First-principles data

amorphous C₉₆H₅₄ (a-C:H, [H] = 36 at.%), one Xe atom, energetically preferred site in one glass model, centered 2.36 Å from the nearest atom of the unperturbed network, closest approach Xe–H at 2.67 Å, guest at rest
functional: r2SCAN+rVV10
remark: the glass is a bond-switching model
largest harmonic wavenumber of the guest species with the host immobilized: 120 cm-1
2nd largest harmonic wavenumber of the guest species with the host immobilized: 90 cm-1
guest harm. vib. freq. (3rd highest, glass fixed): 40 cm-1